## BaCd2F6 in Immm
r²SCAN+rVV10 results
remark: doubtful
hole mass (harmonic mean over directions): 4.388 m_e

## Ba3OSe2 in P-3m1
GGA-PBEsol results
hole mass (harmonic mean over directions): 0.537 m_e
shear modulus (Hill average): 17.74 GPa
Young's modulus (Hill average): 47.26 GPa
elastic constant C11: 62.57 GPa
elastic constant C12: 44.15 GPa

## Hf2IrNbO8 in Cmm2
r²SCAN results
hole mass (harmonic mean over directions): 1.697 m_e
shear modulus (Hill average): 89.53 GPa
Young's modulus (Hill average): 239.3 GPa
Poisson's ratio (Hill average): 0.337
longitudinal speed of sound in a polycrystal: 6.376 km/s

## CdNaPS4 in I-4
GGA-PBEsol results
hole mass (harmonic mean over directions): 1.593 m_e
shear modulus (Hill average): 3.42 GPa
Young's modulus (Hill average): 9.80 GPa
elastic constant C11: 36.24 GPa
elastic constant C12: 18.07 GPa

## BaCd2Cs2O4 in C2/m
GGA-PBEsol results
remark: doubtful
hole mass (harmonic mean over directions): 1.956 m_e

## AlBIn2N3P in Amm2
MGGAC results
remark: doubtful
hole mass (harmonic mean over directions): 0.557 m_e

## Pt2S2Se4Zr in C2/m
r²SCAN+SOC results
hole mass (harmonic mean over directions): 0.593 m_e

## BaN2Si in I-42d
WC results
hole mass (harmonic mean over directions): 0.753 m_e

## KNa2Au3C6 in C2/m
r²SCAN results
hole mass (harmonic mean over directions): 0.756 m_e
highest zone-centre vibration of the computed cell: 2031 cm⁻¹
energy of mixing from NaAuC2 and KAuC2 in the P4/mmm structure: 17.39 meV/atom

## GeHfO7SiSn in P1
r²SCAN results
remark: doubtful
hole mass (harmonic mean over directions): 2.045 m_e

## RbNaPtC2 in P3m1
r²SCAN results
remark: doubtful
hole mass (harmonic mean over directions): 0.462 m_e

## AgNaRb2Se4Ti in C222
r²SCAN results
hole mass (harmonic mean over directions): 0.950 m_e
highest zone-centre vibration of the computed cell: 332.3 cm⁻¹